Simulation summary

trivanadium tetrasulfide (P6_3/m), O(S) center (6-fold site), 1 in 16 by HSE03 → density of electronic states g(E) within roughly 0.4 eV on either side of the Fermi level 0.335 states/eV per atom
Zr5Te6 (P-3m1), Nb(Zr) center (site 1 of 4), 1 in 15 by r²SCAN+SOC → density of electronic states g(E) within roughly 0.4 eV on either side of the Fermi level 0.597 states/eV per atom